First-principles data

A Ga atom (neighbours O at 1.81, 1.84, 1.86 and 1.89 Å; nearest metal Zn at 2.83 Å; 3.3 Å from the defect) at interstitial H (charge 0; as H on metal; nearest metals Zn at 1.6 Å, Zn at 1.7 Å, Zn at 2.6 Å, Zn at 2.7 Å and Ga at 3.3 Å) in amorphous ternary oxide containing gallium and zinc in a mole ratio of 1 to 5 was studied in LAK on r2SCAN geometries (remark: a learned potential made the glass; the structure isn't a minimum in HSE06; this form is never the stable one in HSE06), where its net s spin on the atom (in its PAW sphere) equals -0.001 electrons, its net p spin on the atom (in its PAW sphere) equals -0.001 electrons and its net d spin on the atom (in its PAW sphere) equals 0.001 electrons.